Simulation summary

Within HSE06, an interfacial O-vacancy–NH complex at the monoclinic HfO$_2$(001)/amorphous SiO$_2$ interface (0.7 Å from interface 1 in m-HfO$_2$) (remark: one site in one model; a metastable level; this method missed its lab check) is found to have a defect level (+2/+1) measured from the valence band edge of monoclinic HfO$_2$ of 2.26 eV, a defect level (+1/0) measured from the valence band edge of monoclinic HfO$_2$ of 2.10 eV and a defect level (0/-1) measured from the valence band edge of monoclinic HfO$_2$ of 5.15 eV. Within PBEsol, the band of the N-H stretch of weakly hydrogen-bonded NH2 bonded to Hf and Si (the lower in wavenumber of 2 such; one mode per cell) at the reacting site after the step N-H* + Hf(NEtMe)4 → N-Hf(NEtMe)3* + HNEtMe on low-cristobalite SiO$_2$(101) (NH$_2$ coverage: 4.9 nm⁻²) (computational cell 1.6 nm² in area) (remark: not checked against measurements; one of several forms of this termination; the product may have lower forms; rough, from few k-points) is found to have an I$_{IR}$ per cell (in-plane, x + y) of 510 km/mol. A complex of a N interstitial defect and a Ta atom occupying a Hf lattice site in m-HfO$_2$ (most stable geometry for each charge state) was studied in r2SCAN (remark: the pair may not be bound; not checked against measurements), where its algebraically smallest eigenvalue of P$_{ij}$, the elastic dipole tensor, in the +2 charge state with E$_F$ at the valence-band edge (positive if the crystal expands) equals -7.4 eV, its intermediate principal value of the elastic dipole tensor (positive = expansive) for charge state +2, Fermi level at the VBM equals 3.0 eV and its P$_{max}$(q = +2, E$_F$ = E$_{VBM}$), largest eigenvalue of the elastic dipole tensor (positive = expansion) equals 5.6 eV. A complex of a missing S atom and a Mo atom occupying a W lattice site in tungstenite (WS$_2$) (P6$_3$/mmc, No. 194) (2H, expt. lattice, 0 charge state) was studied in r2SCAN (remark: such values missed their lab check, which had only other elements), where its initial-state S 2p core-level binding-energy shift relative to the perfect crystal, averaged over 2 atoms 3.9 Å from the defect center equals 0.02 eV, its initial-state S 2p core-level binding-energy shift relative to the perfect crystal, averaged over 2 atoms 4.0 Å from the defect center equals 0.08 eV, its initial-state W 4f core-level binding-energy shift relative to the perfect crystal, averaged over 2 atoms 4.1 Å from the defect center equals -0.01 eV and its initial-state S 2p core-level binding-energy shift relative to the perfect crystal, averaged over 2 atoms 4.6 Å from the defect center equals 0.09 eV. Within HSE06 ΔSCF on r²SCAN+rVV10 geometries, an N atom (in C11H24HfN3; bonded to H, 2 C and Hf; donating an H bond to O) of reacted HfCp(NMe2)3 (turned into C11H24HfN3 (with H from the slab, on O)) on Ge(100)-(2×1), with one OH and one H on each dimer, and every OH on the same side of the row (coverage 0.78 per nm²) (remark: not checked against measurements; other products may be lower) is found to have a nitrogen 1s core-electron binding-energy shift relative to N bonded to 2 C and Hf in gaseous HfCp(NMe2)3, averaged over 3 such atoms of 1.46 eV. A Mn atom occupying a Ga lattice site in wurtzite GaN (q = +2, S = 2/2, without phonon–carrier scattering, orientational average) was studied in HSE06 (partly with r²SCAN force constants) + T-matrix and Boltzmann transport (remark: the same calculation in r2SCAN missed its lab check on dopants that give free carriers; the defect's scattering is probably a little low; leaves out scattering by the defect's spin or reorientation; the change in the bonds probably reaches beyond the atoms calculated; from a small supercell, whose images affect the defect strongly), where its defect density threshold for 10% suppression of κ$_{ph}$ at T = 300 K equals 1.3e+19 cm^-3 and its defect density threshold for 50% suppression of κ$_{ph}$ at T = 300 K equals 3.1e+20 cm^-3. Within r²SCAN+rVV10, a polar Pca2_1 Hf$_{0.5}$Zr$_{0.5}$O$_2$(001) slab between the Ti faces of two TiN(111) electrodes shorted together (8 cation planes thick, ordered alloy, rock-salt TiN strained to fit the film, abrupt single-domain model, polarization counted from cubic fluorite, with Ru in place of the metal of the electrode's first plane at its top interface, polarized toward the top interface, planes counted from the interface that the polarization points away from) (remark: not checked against measurements) is found to have an out-of-plane polar cation–anion displacement in cation layer 2 of 0.34 angstrom, an out-of-plane polar cation–anion displacement in cation layer 3 of 0.35 angstrom, an out-of-plane polar cation–anion displacement in cation layer 4 of 0.35 angstrom, an out-of-plane polar cation–anion displacement in cation layer 5 of 0.36 angstrom, an out-of-plane polar cation–anion displacement in cation layer 6 of 0.37 angstrom and an out-of-plane polar cation–anion displacement in cation layer 7 of 0.38 angstrom. a shorted capacitor of polar (Pca21) HfO2 (001) between Ti-ended TiN(111) electrodes (8 cation planes thick, rock-salt TiN strained to fit the film, abrupt single-domain model, polarization counted from cubic fluorite, with 1/2 F added for each outermost cation at its top interface) was studied in RPBE on r²SCAN+rVV10 geometries (remark: not checked against measurements), where its interface-averaged electron Schottky barrier in the up-polarized state minus that in the down-polarized state equals -0.35 eV and its energy per unit area for upward polarization relative to downward equals -0.19 J/m^2. Within DD-PBE0 on HSE06 geometries, a complex of Te at a substitutional site and S at a substitutional site in c-Si (charge +1, spin 1/2, about Cs symmetry, nucleus: Si with 1 S at 2.29 Å and 3 Si at 2.33 to 2.36 Å, 3.97 Å from the atom with the most spin) (remark: probably depends on the cell's size; sensitive to the k-mesh; the isotropic part lacks core polarization) is found to have a ²⁹Si isotropic hf coupling (A$_{xx}$ + A$_{yy}$ + A$_{zz}$)/3 of -16.6 MHz and a ²⁹Si anisotropic hyperfine parameter b (with A∥ = a + 2b) of -7.14 MHz. HCN(ads) on Rh(100) was studied in rev-vdW-DF2 (remark: this method missed its lab check on binding energies), where its adsorption Gibbs free energy ΔG$_{ads}$(T, p) at T = 200 °C and p = 10 Pa, harmonic approximation equals -0.96 eV, its adsorption Gibbs free energy ΔG$_{ads}$(T, p) at T = 300 °C and p = 10 Pa, harmonic approximation equals -0.70 eV and its adsorption Gibbs free energy ΔG$_{ads}$(T, p) at T = 400 °C and p = 10 Pa, harmonic approximation equals -0.45 eV. Within HISS, a complex of a missing O atom and a S atom occupying an O lattice site in wurtzite ZnO (P6$_3$mc, No. 186) (M$_{tot}$ = 0 μ_B at q = +2, M$_{tot}$ = 1 μ_B at q = +1, metastable state at q = +1) (remark: one charge is never the lowest (negative U); from an extrapolated curve; such values missed their lab check) is found to have an E$_{rel}$ (q = +1, from the q = +2 geometry) of 1.25 eV and a HR factor, q = +1, starting at the q = +2 geometry of 66. An In atom (bonded to 5 O; 3.96 Å from the defect) at an O vacancy with one H 2.4 Å away (charge -1; as H on metal; the missing O was bonded to 2 In and 2 Zn; the metals nearest to the vacant site are In at 1.8 Å, Zn at 2.2 Å, In at 2.4 Å, Zn at 2.4 Å and Zn at 3.5 Å) in amorphous In-Zn oxide (In:Zn = 1:2) was studied in HSE06 on r²SCAN geometries (remark: such values missed their lab check, which had only other elements; a learned potential made the glass; it may ionize in a larger cell; metals trap two of the electrons, and in HSE06 such forms are almost never as stable as charge +1), where its C_Q(¹¹⁵In) equals 300 MHz. Within r²SCAN+rVV10 on rev-vdW-DF2 geometries, an ordered monolayer of the amine C6H7N (R-NH2 → RNH2*, R = phenyl) on clean nickel (111) surface (surface density 3.85 molecules per nm², 2 in each cell) (remark: not checked against measurements) is found to have a ΔE$_{rxn}$ per molecule (vs uncoated surface + gas, negative if favourable) of -1.23 eV and a bare-substrate work function of 5.01 eV. Within ωB97M-V/C-PCM//B3LYP-D4, Ge–O bond cleavage in Ge(OH)$_3$-OSiH$_3$ (a cluster model of SiGe oxide) by aqueous HF$_2$⁻ (1 M etchant, 4 more waters treated explicitly, associative channel) (remark: this method missed its lab check) is found to have a free energy of the pre-reaction complex with respect to the isolated reactants at 25 °C of 5.9 kJ mol⁻¹, a G$_{rel}$ of the 1st TS (forming Ge–F bond, 25 °C, zero at separated reactants) of 21.0 kJ mol⁻¹, a free energy ΔG of the reaction intermediate referenced to infinitely separated reactants (adduct, 25 °C) of 0.9 kJ mol⁻¹, a Gibbs free energy of TS2 (Ge–O bond cleavage with H transfer) relative to the separated reactants at 25 °C of 30.6 kJ mol⁻¹ and a ΔG(separated reactants → product complex) at 25 °C of -16.4 kJ mol⁻¹. Within HSE06 on r²SCAN geometries, an O atom (bonded to 1 Ga and 3 Zn; 3.07 Å from the defect) at interstitial H (charge -1; as H on metal; nearest metals Zn at 1.7 Å, Zn at 2.0 Å, In at 2.4 Å, In at 2.8 Å and Ga at 3.6 Å) in amorphous In-Ga-Zn oxide (In:Ga:Zn = 2:3:1) (remark: such values missed their lab check; a learned potential made the glass; usually not the lowest form at this charge; includes a lasting rearrangement of the glass) is found to have a nuclear quadrupole coupling constant C_Q of ¹⁷O of -2.13 MHz. Within HSE06 on r²SCAN geometries, an O atom (bonded to 3 Ga; 2.46 Å from the defect) at an O vacancy with one H 2.9 Å away (charge -1; as H on metal; the missing O was bonded to 3 Ga; the metals nearest to the vacant site are Ga at 1.3 Å, Ga at 1.6 Å, Ga at 2.6 Å, Ga at 3.5 Å and Ga at 3.5 Å) in glassy Ga$_2$O$_3$ (remark: such values missed their lab check; a learned potential made the glass; metals trap two of the electrons) is found to have a nuclear quadrupole coupling constant C_Q of ¹⁷O of 4.59 MHz.